Simulation summary

formula; space group; case; method; remark; result
magnesium; P6_3/mmc; coherent twin interface on the (10-11) plane; DFT-r2SCAN; rough; expansion normal to the fault 0.09 Å
H-transfer step from adsorbed SiHBr3 to the W(110) surface, SiHBr3* → SiBr3* + H*; -; -; rev-vdW-DF2; "it probably has a faster way to split; the saddle is mainly another motion than the bond's breaking"; "Si-H distance in the transition state (breaking bond) 1.49 Å; magnitude of the transition state's imaginary frequency (rigid slab) 17 cm-1; net Bader charge on the adsorbate in the transition state -0.11 e; zero-point correction to the forward barrier 0.02 eV"
otherwise hydrogen-terminated 4H-SiC(000-1) surface; -; reaction H(g) + CH3* → CH4(g) (abstraction by a radical) at a surface C atom, next to one H-capped C atom, supercell area 0.98 nm²; HSE06-D3(BJ)//r2SCAN+rVV10; its k-points omit Γ, so the gap may be too wide; lowest unoccupied level of the slab (after the step, with any gaseous product gone, relative to vacuum) -2.71 eV
otherwise H-passivated Si(110) surface; -; reaction SiF4(g) → SiF3* + F* (dissociative adsorption) at two bonded surface atoms (bare Si and bare Si), 1.25 nm² supercell; rev-vdW-DF2//r2SCAN+rVV10; not checked against measurements; "adsorption energy before reaction (negative if bound) -0.23 eV; reaction energy (from the separated reactants to the product) -1.80 eV"
isolated neutral Re–Au atom pair; -; vs. Ecm, classical scattering on the repulsive part of V(r), lowest state found; scalar-relativistic ωB97M-V; not checked against measurements; "momentum-transfer cross section (at 100 eV) 5.54 Å²; momentum-transfer cross section (at 300 eV) 3.71 Å²; momentum-transfer cross section (at 1000 eV) 2.24 Å²; momentum-transfer cross section (at 3000 eV) 1.32 Å²"
antiphase boundary on (0 0 1) with displacement vector 1/2[1 0 0] in fluorite PtAl2; -; -; DFT-PBEsol; not checked against measurements; antiphase boundary energy 0.439 J/m²
amorphous oxide of Ga and Zn in the atomic ratio 1:2; -; "Zn atom (neighbours O at 1.91, 1.95 and 2.00 Å; nearest metal Zn at 2.77 Å; 1.84 Å from the defect) at an O vacancy (charge +1; the missing O was bonded to 4 Zn; nearest metals Zn at 1.8 Å, Zn at 2.0 Å, Zn at 2.1 Å, Ga at 2.9 Å and Zn at 3.0 Å)"; LAK on r2SCAN geometries; "a learned potential made the glass; this form is never the stable one in HSE06"; "net s spin on the atom (in its PAW sphere) 0.030 electrons; net p spin on the atom (in its PAW sphere) 0.042 electrons; net d spin on the atom (in its PAW sphere) 0.010 electrons"
gas-phase DI channel e⁻ + HfHF2 → 2e⁻ + HfHF⁺ + F; -; -; CCSD(T)//ωB97X-D3(BJ); not checked against measurements; thermochemical threshold energy at 0 K 14.22 eV
sinoite (disilicon dinitride oxide); -; Va_O-F_O associate, charge +1, atom: Si with 3 N at 1.68 Å and 1 F at 1.79 Å, 1.8 Å from the defect; DFT-r2SCAN; -; "Bader charge of Si (ground state) 3.10 e; change in the Bader charge of Si (from the perfect crystal) -0.03 e"
CoCp(CO)2 adsorbed on bare Ru(0001); -; coverage 0.99 per nm², intact; vdW-DF2; at best metastable, as a reacted form is lower in r2SCAN+rVV10; shortest bond from adsorbate C to surface Ru 2.17 Å
isolated Mo adatom on Ta(110) whose top layer contains Si at a fraction of 1/4; -; -; DFT-PBEsol; "not checked against measurements; the added element's arrangement is assumed"; "hopping diffusion barrier in the easiest direction 1.816 eV; barrier for exchange with a surface atom 0.947 eV"
polar orthorhombic (Pca21) Hf0.5Zr0.5O2 with In on 12.5% of the cation sites and Ta on 12.5% of the cation sites; -; stress-free, one quasi-random Hf12Zr12In4Ta4O64 cell, single domain, axis 1 the long one and 3 along the polarization as counted from fluorite; DFT-HSE06; not checked against measurements; "piezoelectric constant e33 -1.72 C/m²; piezoelectric constant e31 -3.07 C/m²; piezoelectric constant e32 -1.79 C/m²; piezoelectric constant e15 -0.50 C/m²; piezoelectric constant e24 0.48 C/m²"